DFT results

a collision-limit estimate on r²SCAN-D4//PBE0-D3(BJ) run on gas-phase reaction Co(CO)2(NO)(thf) → Co(CO)2(NO) + THF, thf: tetrahydrofuran (remark: not checked against measurements; the program warned about an electronic state) finished: log10 of an upper bound on the high-pressure rate constant in s⁻¹ (200 °C) = 9.3, log10 of an upper bound on the high-pressure rate constant in s⁻¹ (300 °C) = 11.0, log10 of an upper bound on the high-pressure rate constant in s⁻¹ (400 °C) = 12.1
a collision-limit estimate on r²SCAN-D4//PBE0-D3(BJ) run on gas-phase reaction BMeCl2 → BMeCl + Cl (remark: not checked against measurements) finished: log10 of an upper bound on the high-pressure rate constant in s⁻¹ (200 °C) = -37.0, log10 of an upper bound on the high-pressure rate constant in s⁻¹ (300 °C) = -27.5, log10 of an upper bound on the high-pressure rate constant in s⁻¹ (400 °C) = -20.8
a collision-limit estimate on ωB97M-V//PBE0-D3(BJ) run on gas-phase reaction [BaCl2]2 → 2 BaCl2 (remark: not checked against measurements) finished: log10 of an upper bound on the high-pressure rate constant in s⁻¹ (200 °C) = -7.1, log10 of an upper bound on the high-pressure rate constant in s⁻¹ (300 °C) = -2.6, log10 of an upper bound on the high-pressure rate constant in s⁻¹ (400 °C) = 0.6
a collision-limit estimate on r²SCAN-D4//PBE0-D3(BJ) run on gas-phase reaction Co2(CO)8 → 2 Co(CO)4 (remark: not checked against measurements; the dimer is a loose pair) finished: log10 of an upper bound on the high-pressure rate constant in s⁻¹ (200 °C) = 7.5, log10 of an upper bound on the high-pressure rate constant in s⁻¹ (300 °C) = 9.9, log10 of an upper bound on the high-pressure rate constant in s⁻¹ (400 °C) = 11.6
a collision-limit estimate on r²SCAN-D4//PBE0-D3(BJ) run on gas-phase reaction WCp(CO)2(NO) → WCp(CO)2 + NO (remark: not checked against measurements; a ground state's spin is unsure) finished: log10 of an upper bound on the high-pressure rate constant in s⁻¹ (200 °C) = -27.2, log10 of an upper bound on the high-pressure rate constant in s⁻¹ (300 °C) = -19.0, log10 of an upper bound on the high-pressure rate constant in s⁻¹ (400 °C) = -13.3
a collision-limit estimate on ωB97M-V//PBE0-D3(BJ) run on gas-phase reaction Ti(allyl)Cl3 → TiCl3 + allyl (remark: not checked against measurements; unsure, as CCSD(T) disagrees) finished: log10 of an upper bound on the high-pressure rate constant in s⁻¹ (200 °C) = 1.4, log10 of an upper bound on the high-pressure rate constant in s⁻¹ (300 °C) = 4.4, log10 of an upper bound on the high-pressure rate constant in s⁻¹ (400 °C) = 6.5
a collision-limit estimate on r²SCAN-D4//PBE0-D3(BJ) run on gas-phase reaction Mg(iPr)2 → Mg(iPr) + iPr (remark: not checked against measurements) finished: log10 of an upper bound on the high-pressure rate constant in s⁻¹ (200 °C) = 0.3, log10 of an upper bound on the high-pressure rate constant in s⁻¹ (300 °C) = 3.6, log10 of an upper bound on the high-pressure rate constant in s⁻¹ (400 °C) = 6.0
a collision-limit estimate on ωB97M-V//PBE0-D3(BJ) run on the gas-phase reaction Ti(C5Me5)H3 → Ti(C5Me5)H2 + H (remark: not checked against measurements; a structure keeps a stray imaginary mode) finished: log10 of an upper bound on the high-pressure rate constant in s⁻¹ (200 °C) = -7.4, log10 of an upper bound on the high-pressure rate constant in s⁻¹ (300 °C) = -2.9, log10 of an upper bound on the high-pressure rate constant in s⁻¹ (400 °C) = 0.3
a collision-limit estimate on CCSD(T)//PBE0-D3(BJ) run on gas-phase reaction TiCp2(OEt)2 → TiCp2(OEt) + OEt (remark: not checked against measurements) finished: log10 of an upper bound on the high-pressure rate constant in s⁻¹ (200 °C) = -12.5, log10 of an upper bound on the high-pressure rate constant in s⁻¹ (300 °C) = -6.6, log10 of an upper bound on the high-pressure rate constant in s⁻¹ (400 °C) = -2.5
a collision-limit estimate on CCSD(T)//PBE0-D3(BJ) run on gas-phase reaction ScCp2(NEtMe) → ScCp2 + NEtMe (remark: not checked against measurements) finished: log10 of an upper bound on the high-pressure rate constant in s⁻¹ (200 °C) = -15.8, log10 of an upper bound on the high-pressure rate constant in s⁻¹ (300 °C) = -9.5, log10 of an upper bound on the high-pressure rate constant in s⁻¹ (400 °C) = -5.0
a collision-limit estimate on ωB97M(2)//PBE0-D3(BJ) run on the gas-phase reaction LaF2 → LaF + F (remark: not checked against measurements) finished: log10 of an upper bound on the high-pressure rate constant in s⁻¹ (200 °C) = -55.3, log10 of an upper bound on the high-pressure rate constant in s⁻¹ (300 °C) = -43.0, log10 of an upper bound on the high-pressure rate constant in s⁻¹ (400 °C) = -34.3
a collision-limit estimate on ωB97M(2)//PBE0-D3(BJ) run on gas-phase reaction SbH2(OH) → SbH2 + OH (remark: not checked against measurements) finished: log10 of an upper bound on the high-pressure rate constant in s⁻¹ (200 °C) = -18.1, log10 of an upper bound on the high-pressure rate constant in s⁻¹ (300 °C) = -11.9, log10 of an upper bound on the high-pressure rate constant in s⁻¹ (400 °C) = -7.6
a collision-limit estimate on ωB97M-V//PBE0-D3(BJ) run on gas-phase reaction [MoH4]2 → 2 MoH4 (remark: not checked against measurements; spin-contaminated) finished: log10 of an upper bound on the high-pressure rate constant in s⁻¹ (200 °C) = -4.4, log10 of an upper bound on the high-pressure rate constant in s⁻¹ (300 °C) = -0.8, log10 of an upper bound on the high-pressure rate constant in s⁻¹ (400 °C) = 1.7
a collision-limit estimate on CCSD(T)//PBE0-D3(BJ) run on gas-phase reaction SiMe(OMe)3 → Si(OMe)3 + Me (remark: not checked against measurements) finished: log10 of an upper bound on the high-pressure rate constant in s⁻¹ (200 °C) = -26.5, log10 of an upper bound on the high-pressure rate constant in s⁻¹ (300 °C) = -18.7, log10 of an upper bound on the high-pressure rate constant in s⁻¹ (400 °C) = -13.3
a collision-limit estimate on ωB97M-V//PBE0-D3(BJ) run on gas-phase reaction [AlCl2(OMe)]2 → 2 AlCl2(OMe) (remark: not checked against measurements) finished: log10 of an upper bound on the high-pressure rate constant in s⁻¹ (200 °C) = -11.1, log10 of an upper bound on the high-pressure rate constant in s⁻¹ (300 °C) = -5.5, log10 of an upper bound on the high-pressure rate constant in s⁻¹ (400 °C) = -1.6
a collision-limit estimate on PBE0-D3(BJ) run on gas-phase reaction WF5(NEtMe) → WF5 + NEtMe (remark: not checked against measurements) finished: log10 of an upper bound on the high-pressure rate constant in s⁻¹ (200 °C) = -11.9, log10 of an upper bound on the high-pressure rate constant in s⁻¹ (300 °C) = -6.3, log10 of an upper bound on the high-pressure rate constant in s⁻¹ (400 °C) = -2.4
a collision-limit estimate on ωB97M(2)//PBE0-D3(BJ) run on gas-phase reaction MoOCl4 → MoOCl3 + Cl (remark: not checked against measurements) finished: log10 of an upper bound on the high-pressure rate constant in s⁻¹ (200 °C) = -4.2, log10 of an upper bound on the high-pressure rate constant in s⁻¹ (300 °C) = -0.4, log10 of an upper bound on the high-pressure rate constant in s⁻¹ (400 °C) = 2.3
a collision-limit estimate on CCSD(T)//PBE0-D3(BJ) run on gas-phase reaction Sb(tBu)3 → Sb(tBu)2 + tBu (remark: not checked against measurements) finished: log10 of an upper bound on the high-pressure rate constant in s⁻¹ (200 °C) = -1.2, log10 of an upper bound on the high-pressure rate constant in s⁻¹ (300 °C) = 2.6, log10 of an upper bound on the high-pressure rate constant in s⁻¹ (400 °C) = 5.3
a collision-limit estimate on ωB97M(2)//PBE0-D3(BJ) run on gas-phase reaction Mn(dmp)2 → Mn(dmp) + dmp, dmp: 3-dimethylaminopropyl (remark: not checked against measurements) finished: log10 of an upper bound on the high-pressure rate constant in s⁻¹ (200 °C) = -12.8, log10 of an upper bound on the high-pressure rate constant in s⁻¹ (300 °C) = -6.8, log10 of an upper bound on the high-pressure rate constant in s⁻¹ (400 °C) = -2.6
a collision-limit estimate on ωB97M-V//PBE0-D3(BJ) run on gas-phase reaction InMe2(NC4H8) → InMe2 + NC4H8, NC4H8: pyrrolidino (remark: not checked against measurements) finished: log10 of an upper bound on the high-pressure rate constant in s⁻¹ (200 °C) = -9.1, log10 of an upper bound on the high-pressure rate constant in s⁻¹ (300 °C) = -4.0, log10 of an upper bound on the high-pressure rate constant in s⁻¹ (400 °C) = -0.5
a collision-limit estimate on CCSD(T)//PBE0-D3(BJ) run on gas-phase reaction BiI2 → BiI + I (remark: not checked against measurements; spin-orbit coupling is treated only roughly) finished: log10 of an upper bound on the high-pressure rate constant in s⁻¹ (200 °C) = -1.7, log10 of an upper bound on the high-pressure rate constant in s⁻¹ (300 °C) = 1.2, log10 of an upper bound on the high-pressure rate constant in s⁻¹ (400 °C) = 3.3
a collision-limit estimate on PBE0-D3(BJ) run on the gas-phase reaction Ta(NEt)Et3 → Ta(NEt)Et2 + Et (remark: not checked against measurements) finished: log10 of an upper bound on the high-pressure rate constant in s⁻¹ (200 °C) = -13.9, log10 of an upper bound on the high-pressure rate constant in s⁻¹ (300 °C) = -8.0, log10 of an upper bound on the high-pressure rate constant in s⁻¹ (400 °C) = -3.9
a collision-limit estimate on CCSD(T)//PBE0-D3(BJ) run on gas-phase reaction P(tBu)3 → P(tBu)2 + tBu (remark: not checked against measurements) finished: log10 of an upper bound on the high-pressure rate constant in s⁻¹ (200 °C) = -3.4, log10 of an upper bound on the high-pressure rate constant in s⁻¹ (300 °C) = 0.9, log10 of an upper bound on the high-pressure rate constant in s⁻¹ (400 °C) = 4.0
a collision-limit estimate on PBE0-D3(BJ) run on the gas-phase reaction Ti(NHMe)(OMe)3 → Ti(OMe)3 + NHMe (remark: not checked against measurements) finished: log10 of an upper bound on the high-pressure rate constant in s⁻¹ (200 °C) = -12.6, log10 of an upper bound on the high-pressure rate constant in s⁻¹ (300 °C) = -6.8, log10 of an upper bound on the high-pressure rate constant in s⁻¹ (400 °C) = -2.8
a collision-limit estimate on ωB97M-V//PBE0-D3(BJ) run on the gas-phase reaction Mo(iPrCp)2H2 → Mo(iPrCp)2H + H (remark: not checked against measurements) finished: log10 of an upper bound on the high-pressure rate constant in s⁻¹ (200 °C) = -13.4, log10 of an upper bound on the high-pressure rate constant in s⁻¹ (300 °C) = -8.1, log10 of an upper bound on the high-pressure rate constant in s⁻¹ (400 °C) = -4.4
a collision-limit estimate on ωB97M-V//PBE0-D3(BJ) run on gas-phase reaction ZrCl3(OiPr) → ZrCl2(OiPr) + Cl (remark: not checked against measurements) finished: log10 of an upper bound on the high-pressure rate constant in s⁻¹ (200 °C) = -36.5, log10 of an upper bound on the high-pressure rate constant in s⁻¹ (300 °C) = -27.2, log10 of an upper bound on the high-pressure rate constant in s⁻¹ (400 °C) = -20.6
a collision-limit estimate on PBE0-D3(BJ) run on gas-phase reaction YCl2 → YCl + Cl (remark: not checked against measurements) finished: log10 of an upper bound on the high-pressure rate constant in s⁻¹ (200 °C) = -39.3, log10 of an upper bound on the high-pressure rate constant in s⁻¹ (300 °C) = -29.8, log10 of an upper bound on the high-pressure rate constant in s⁻¹ (400 °C) = -23.1
a collision-limit estimate on r²SCAN-D4//PBE0-D3(BJ) run on gas-phase reaction GaEt3(OMe2) → GaEt3 + Me2O (remark: not checked against measurements; at the collision or kT/h limit) finished: log10 of an upper bound on the high-pressure rate constant in s⁻¹ (300 °C) = 13.1
a collision-limit estimate on r²SCAN-D4//PBE0-D3(BJ) run on gas-phase reaction Zr(OMe)4(NH2Me) → Zr(OMe)4 + MeNH2 (remark: not checked against measurements) finished: log10 of an upper bound on the high-pressure rate constant in s⁻¹ (200 °C) = 10.2, log10 of an upper bound on the high-pressure rate constant in s⁻¹ (300 °C) = 11.4, log10 of an upper bound on the high-pressure rate constant in s⁻¹ (400 °C) = 12.2
a collision-limit estimate on ωB97M(2)//PBE0-D3(BJ) run on gas-phase reaction YCp2(SH) → YCp2 + SH (remark: not checked against measurements) finished: log10 of an upper bound on the high-pressure rate constant in s⁻¹ (200 °C) = -28.0, log10 of an upper bound on the high-pressure rate constant in s⁻¹ (300 °C) = -20.1, log10 of an upper bound on the high-pressure rate constant in s⁻¹ (400 °C) = -14.5
a collision-limit estimate on ωB97M-V//PBE0-D3(BJ) run on gas-phase reaction InF → In + F (remark: not checked against measurements; spin-orbit coupling is treated only roughly) finished: log10 of an upper bound on the high-pressure rate constant in s⁻¹ (200 °C) = -42.3, log10 of an upper bound on the high-pressure rate constant in s⁻¹ (300 °C) = -32.3, log10 of an upper bound on the high-pressure rate constant in s⁻¹ (400 °C) = -25.3
a collision-limit estimate on PBE0-D3(BJ) run on gas-phase reaction Hf(NMe2)2(OH)2 → Hf(NMe2)2(OH) + OH (remark: not checked against measurements) finished: log10 of an upper bound on the high-pressure rate constant in s⁻¹ (200 °C) = -40.8, log10 of an upper bound on the high-pressure rate constant in s⁻¹ (300 °C) = -30.7, log10 of an upper bound on the high-pressure rate constant in s⁻¹ (400 °C) = -23.6